First-principles data

formula & space group & theory & result \\
\hline
PdSe (palladium monoselenide) & #84 & r2SCAN & transmittance of daylight through a film 10 nm thick 26 %; plasmonic quality −ε1/ε2 at 633 nm 0.00; reflectance at 633 nm 49 %; contrast of the reflectance between polarisations at 633 nm 0 points; mean ε2 of the transitions between bands from 800 to 2500 nm 14.9; mean absorption of a small sphere in water from 700 to 1350 nm 3.3 μm² per μm³ \\
BaSb3O6 & R-3 & r2SCAN & transmittance of daylight through a film 10 nm thick 85 %; plasmonic quality −ε1/ε2 at 633 nm 0.00; reflectance at 633 nm 14 %; contrast of the reflectance between polarisations at 633 nm 6 points \\